Q: What does r²SCAN+rVV10 give for Ba4Bi2N (I4/mmm, No. 139)?
A: The quadrupole coupling size (N) is 0.255 MHz and the highest NQR line (N) is 0.191 MHz.

Q: What does DFT (r2SCAN) give for SrLa2H8 (Immm)?
A: The quadrupole coupling size (La) is 27.5 MHz and the highest NQR line (La) is 5.86 MHz.